Calculated properties

## Mo3 N6 W1 Zr2 in P312
DFT (PBEsol) results
bulk modulus B_0: 334 GPa